First-principles data

formula, space group, theory, remark, ΔH_f [eV/atom]
monoclinic In2ScS4Br, C2/m, PET-MAD-S 1.6 (machine-learned potential), -, -1.10
triclinic CdMgSi2SbAs3, P1, HSE06, -, -0.23
rhombohedral CGeSi6, R3m, PET-MAD-S 1.6 (machine-learned potential), -, 0.19
tetragonal AgLi2NaI4, I-42m, PBEsol+D3(BJ), doubtful: it includes the strain energy of another functional's geometry, -1.19
orthorhombic Al4NiTi, Amm2, LDA, -, -0.40
rhombohedral Be2HgCd2S5, R3m, optB86b-vdW, doubtful: it includes the strain energy of another functional's geometry, -0.67
β-CdP2, P43212, r²SCAN+D3(BJ), -, -0.18
cubic Cr4MoSc, F-43m, OFR2, -, 0.08
monoclinic LaAcK2Te4, P2/m, MACE-MPA-0 (machine-learned potential), -, -1.53
orthorhombic Sc2Ba2AsP, Imma, HSE06, -, -1.07
trigonal TaZr2HfN4, P3m1, PET-OMat-S (machine-learned potential), -, -1.60
scheelite-type VYO4, -, HSE06, doubtful: it includes the strain energy of another functional's geometry, -3.16
rhombohedral MnCaC2O6, R-3, PBEsol, -, -1.90
trigonal Sr2GeN2F2, P-3m1, LDA, doubtful: it includes the strain energy of another functional's geometry, -1.99
monoclinic HfMn2GeN4, Cm, HSE06, not the ground state, -0.36
trigonal Li2GeF6, P-31m, LDA, -, -2.94